When a Σ13(320) grain boundary in Mo with C in hole 1 and O in hole 2 and C for its tight atom is calculated with PET-MAD (a learned potential), the mean segregation energy ΔE_seg per point defect is -1.96 eV, the EGB is -0.943 J/m² and the grain boundary expansion is 0.565 Å.

We ran r²SCAN (our DFT code, four layers) on O/Mo(110) and found that its adsorption energy of oxygen at a coverage of 1/4 ML is -4.45 eV, its Δφ(θ = 1/4 ML) is -0.01 eV and its frequency of the oxygen vibration normal to the surface at 1/4 ML coverage is 495 1/cm.

When Sb for Si in plane 1 (site 1, with 4 Si as neighbours) at a contact of amorphous Ni0.50Si0.50 on Si, sample 3 is calculated with a tunnelling model on r²SCAN (VASP, relaxed), the common logarithm of the specific contact resistance ρc in Ω·cm² is -9.14.

We ran PET-MAD (a learned potential) on the Ga hop via O-Si⁴⁺-O (Si(110)/SiO2 interface, model A, around site 16, ∠Si-O-Si 134°/151°, strain -1.2%) and found that its E_f (relative to the atom in c-Si) is 3.44 eV and its hop reaction energy (EFS − EIS) is -0.234 eV.

We ran r²SCAN (VASP, relaxed, force limit: 0.01) on the sulfur impurity replacing germanium at site 8, surrounded by 4 Ti and 2 Ge, inside the amorphous Ti0.50(Si,Ge)0.50 film contacting Si0.5Ge0.5 (wide sample 3) and found that its E_seg relative to the bulk is -3.47 eV, its ΦBn shift is 0.00742 eV and its change in volume relative to the undoped structure is 1.92 Å³.

When Si diffusion via the O–Si⁴⁺–O path around site 13 in a-SiO2 with an O vacancy (∠Si–O–Si = 120°, 151°) is calculated with r²SCAN (CP2K, on a learned potential's structure), the E_f (relative to the atom in c-Si) is 4.52 eV, the hop reaction energy (EFS − EIS) is 0.107 eV and the activation barrier Ea for the diffusion jump is 1.31 eV.

When the Sb-doped a-Ti0.33(Si,Ge)0.67/Si0.5Ge0.5 contact (sample 4, dopant on Ge site 1 in plane 1, next to 1 Ti, 2 Ge and 2 Si) is calculated with PET-MAD (a learned potential, unrelaxed), the E_seg relative to the bulk is -0.462 eV.

When O/Mg(1 ML)/Au/Pt(111) (ε = +8.2%) is calculated with PET-MAD (a learned potential), the adsorption energy of oxygen at a coverage of 1/4 ML is -5.28 eV, the E_ads(O) from 1/4 to 1/2 ML is -5.26 eV, the differential O adsorption energy from 1/2 to 1 ML is -4.35 eV and the frequency of the oxygen vibration normal to the surface at 1/4 ML coverage is 352 1/cm.

We ran r²SCAN (our DFT code, relaxing) on the O-doped Mo Σ3(112) GB (substitution at the open site, 2-fold cell) and found that its mean segregation energy ΔE_seg per point defect is -0.142 eV and its grain boundary expansion is 0.606 Å.

We ran ωB97M-V (Psi4) on the elimination of COF2 from H2(H3SiO)Si-OCF3 and found that its E_act is 1.373 eV and its energy change of the reaction is 0.002 eV.

We ran PET-MAD (a learned potential, unrelaxed) on Sn for Si in the film (site 3, with 5 Ti and 2 Si as neighbours) at a contact of amorphous Ti0.50Si0.50 on Si, sample 23 and found that its E_seg relative to the bulk is -0.352 eV.

We ran B3LYP-D4 (Psi4) on the combined attack of HF and CH3OH on H2FSi–OCH3 and found that its E_act is -0.303 eV and its energy change of the reaction is -0.292 eV.

We ran PET-MAD (a learned potential) on oxygen on a monolayer of Rh on Au(111) at -3% strain and found that its adsorption energy of oxygen at a coverage of 1/4 ML is -3.96 eV, its E_ads(O) from 1/4 to 1/2 ML is -3.23 eV, its differential O adsorption energy from 1/2 to 1 ML is -2.28 eV and its frequency of the oxygen vibration normal to the surface at 1/4 ML coverage is 456 1/cm.

We ran kinetic Monte Carlo on PET-MAD (a learned potential) on oxygen on Zr(0001), after 30 L of O2 at 400 K and found that its θO is 0.92 ML.

When O/V(110) after exposure to 1000 L of O2 at 250 K is calculated with r²SCAN (VASP), the adsorption energy of the last O atoms added is -2.68 eV and the ⟨E_ads(O)⟩ is -4.55 eV.

When the Ga-doped a-Ti0.50(Si,Ge)0.50 contact on Si0.5Ge0.5 (sample 11, dopant on Si site 1 in the film, next to 2 Ge + 2 Si) is calculated with r²SCAN (our DFT code, on VASP's structure), the E_seg relative to the bulk is -0.578 eV and the ΦBn shift is 0.138 eV.